HSE06 on r2SCAN+rVV10 geometries gives Si in place of Hf at the 180° domain wall on (010) in polar orthorhombic (Pca21) HfO2 (with the tetragonal pattern reversed and the polar layers in register, which is locally Pbca, charge 0, defect at (0, 0, 0) of the non-polar parent's cell, one defect per 106 Å² of wall) (remark: not checked against measurements) an Eb to the domain wall (positive if attractive) of 0.007 eV and a magnitude of the defect energy difference between the two domains of 0.002 eV.